Simulation summary

GeTiO3 in Pm-3m, no. 221
functional: MACE-MPA-0 (machine-learned potential)
shear modulus (VRH average): 59.94 GPa
Young's modulus (Voigt–Reuss–Hill average): 159.5 GPa
C11: 271.9 GPa
C12: 99.64 GPa
C44: 46.86 GPa
ν_H: 0.331